At the hybrid DFT (HSE06) level, a silicon–vacancy defect pair (SiGa–VN) in α-gallium nitride (total spin moment of 1 μB in the +1 charge state and 0 μB in the 0 charge state) (remark: the pair isn't bound at some charges; such values missed their lab check) shows a relaxation energy (charge +1, from the geometry of charge 0) of 0.95 eV, a Huang Rhys factor (charge +1, from the geometry of charge 0) of 43, an effective phonon energy (charge +1, along the +1/0 configuration coordinate) of 20 meV, a relaxation energy (charge 0, from the geometry of charge +1) of 0.78 eV, a Huang Rhys factor (charge 0, from the geometry of charge +1) of 29 and an effective phonon energy (charge 0, along the +1/0 configuration coordinate) of 23 meV. According to DD-r2SCAN, S on O's site in InGaZnO4 (P2/m) (with its cations ordered, on the O site with 1 Ga + 3 In neighbours at a mean 2.15 Å, net spin 1 μB at charge +1 and 0 μB at charge 0, in a metastable form at charge +1) (remark: one charge is never the lowest (negative U); such values missed their lab check) has a relaxation energy (charge +1, from the geometry of charge 0) of 0.77 eV, a Huang Rhys factor (charge +1, from the geometry of charge 0) of 25, an effective phonon energy (charge +1, along the +1/0 configuration coordinate) of 24 meV, a relaxation energy (charge 0, from the geometry of charge +1) of 1.12 eV, a Huang Rhys factor (charge 0, from the geometry of charge +1) of 34 and an effective phonon energy (charge 0, along the +1/0 configuration coordinate) of 29 meV. According to DD-r2SCAN, silicon-site gold (AuSi) in 4H-silicon carbide (at the h site of Si, total magnetic moment 3 μ_B for q = 0 and 2 μ_B for q = -1) (remark: such values missed their lab check) has a relaxation energy (charge 0, from the geometry of charge -1) of 0.27 eV, a Huang Rhys factor (charge 0, from the geometry of charge -1) of 5.7, an effective phonon energy (charge 0, along the 0/-1 configuration coordinate) of 36 meV, a relaxation energy (charge -1, from the geometry of charge 0) of 0.27 eV, a Huang Rhys factor (charge -1, from the geometry of charge 0) of 5.6 and an effective phonon energy (charge -1, along the 0/-1 configuration coordinate) of 37 meV. At the hybrid DFT (HSE06) level, silicon-site chromium (CrSi) in beta-silicon nitride (total spin moment of 2 μB in the 0 charge state and 3 μB in the -1 charge state) (remark: such values missed their lab check) shows a relaxation energy (charge 0, from the geometry of charge -1) of 0.87 eV, a Huang Rhys factor (charge 0, from the geometry of charge -1) of 12, an effective phonon energy (charge 0, along the 0/-1 configuration coordinate) of 63 meV, a relaxation energy (charge -1, from the geometry of charge 0) of 0.87 eV, a Huang Rhys factor (charge -1, from the geometry of charge 0) of 12 and an effective phonon energy (charge -1, along the 0/-1 configuration coordinate) of 61 meV. According to DD-r2SCAN, gallium-site tungsten (WGa) in cubic gallium phosphide (total spin moment of 1 μB in the 0 charge state and 0 μB in the -1 charge state) (remark: such values missed their lab check) has a relaxation energy (charge 0, from the geometry of charge -1) of 0.08 eV, a Huang Rhys factor (charge 0, from the geometry of charge -1) of 2.9, an effective phonon energy (charge 0, along the 0/-1 configuration coordinate) of 24 meV, a relaxation energy (charge -1, from the geometry of charge 0) of 0.08 eV, a Huang Rhys factor (charge -1, from the geometry of charge 0) of 2.9 and an effective phonon energy (charge -1, along the 0/-1 configuration coordinate) of 24 meV. According to DD-r2SCAN, C on Ge's site next to a vacancy of Ge in diamond-cubic Ge (Fd-3m) (net spin 0 μB at charge 0 and 1 μB at charge -1) (remark: the spin is unsure; may be a broken-symmetry spin state; from an extrapolated curve; such values missed their lab check) has a relaxation energy (charge 0, from the geometry of charge -1) of 0.08 eV and a Huang Rhys factor (charge 0, from the geometry of charge -1) of 8.1. At the DFT (r2SCAN) level, silicon-site platinum (PtSi) in quartz (silica) (P3221, trigonal) (total magnetization (μB): 1 for q = -1, 0 for q = -2, metastable minimum for q = -2) (remark: such values missed their lab check) shows a relaxation energy (charge -1, from the geometry of charge -2) of 1.00 eV, a Huang Rhys factor (charge -1, from the geometry of charge -2) of 28, an effective phonon energy (charge -1, along the -1/-2 configuration coordinate) of 26 meV, a relaxation energy (charge -2, from the geometry of charge -1) of 1.08 eV, a Huang Rhys factor (charge -2, from the geometry of charge -1) of 30 and an effective phonon energy (charge -2, along the -1/-2 configuration coordinate) of 28 meV. According to DD-r2SCAN, a hafnium vacancy (VHf) in monoclinic hafnium oxide (total magnetization (μB): 0 for q = -2, 1 for q = -3, metastable minimum for q = -2) (remark: one charge is never the lowest (negative U); a lower electronic state was found; such values missed their lab check) has a relaxation energy (charge -2, from the geometry of charge -3) of 2.40 eV and a relaxation energy (charge -3, from the geometry of charge -2) of 4.72 eV. According to HISS, Ga on Al's site in alpha-Al2O3 (R-3c) (net spin 1 μB at charge -1 and 0 μB at charge -2) (remark: one charge is never the lowest (negative U); such values missed their lab check) has a relaxation energy (charge -1, from the geometry of charge -2) of 1.83 eV, a Huang Rhys factor (charge -1, from the geometry of charge -2) of 39, an effective phonon energy (charge -1, along the -1/-2 configuration coordinate) of 41 meV, a relaxation energy (charge -2, from the geometry of charge -1) of 1.82 eV, a Huang Rhys factor (charge -2, from the geometry of charge -1) of 39 and an effective phonon energy (charge -2, along the -1/-2 configuration coordinate) of 41 meV. At the HISS level, indium-site molybdenum (MoIn) in bixbyite indium oxide (In site, CN = 6 (O), d_avg = 2.19 Å, M = 1 μB (q = +2), 2 μB (q = +1), metastable at q = +2) (remark: such values missed their lab check) shows a relaxation energy (charge +2, from the geometry of charge +1) of 1.01 eV, a Huang Rhys factor (charge +2, from the geometry of charge +1) of 20, an effective phonon energy (charge +2, along the +2/+1 configuration coordinate) of 47 meV, a relaxation energy (charge +1, from the geometry of charge +2) of 1.08 eV, a Huang Rhys factor (charge +1, from the geometry of charge +2) of 22 and an effective phonon energy (charge +1, along the +2/+1 configuration coordinate) of 46 meV. At the hybrid DFT (HSE06) level, Zn on Al's site in wurtzite AlN (P63mc) (net spin 1 μB at charge 0 and 0 μB at charge -1) (remark: such values missed their lab check) shows a relaxation energy (charge 0, from the geometry of charge -1) of 0.57 eV, a Huang Rhys factor (charge 0, from the geometry of charge -1) of 12, an effective phonon energy (charge 0, along the 0/-1 configuration coordinate) of 36 meV, a relaxation energy (charge -1, from the geometry of charge 0) of 0.74 eV, a Huang Rhys factor (charge -1, from the geometry of charge 0) of 14 and an effective phonon energy (charge -1, along the 0/-1 configuration coordinate) of 45 meV. According to HISS, zinc-site palladium (PdZn) in wurtzite zinc oxide (total spin moment of 2 μB in the 0 charge state and 1 μB in the -1 charge state) (remark: such values missed their lab check) has a relaxation energy (charge 0, from the geometry of charge -1) of 1.20 eV, a Huang Rhys factor (charge 0, from the geometry of charge -1) of 35, an effective phonon energy (charge 0, along the 0/-1 configuration coordinate) of 31 meV, a relaxation energy (charge -1, from the geometry of charge 0) of 1.05 eV, a Huang Rhys factor (charge -1, from the geometry of charge 0) of 42 and an effective phonon energy (charge -1, along the 0/-1 configuration coordinate) of 22 meV. According to HISS, a gold interstitial (Au_i) in silicon-I (total magnetization (μB): 1 for q = 0, 0 for q = -1, metastable minimum for q = 0) (remark: one charge is never the lowest (negative U); such values missed their lab check) has a relaxation energy (charge 0, from the geometry of charge -1) of 0.53 eV. According to DFT (r2SCAN), gallium-site iron (FeGa) in beta-gallium oxide (C2/m, monoclinic) (6-coordinate Ga site, mean Ga–O bond length 2.00 Å, spin-only moments 4 μB (charge +1) and 5 μB (charge 0)) (remark: the spin is unsure; from an extrapolated curve; such values missed their lab check) has a relaxation energy (charge +1, from the geometry of charge 0) of 0.84 eV and a Huang Rhys factor (charge +1, from the geometry of charge 0) of 18.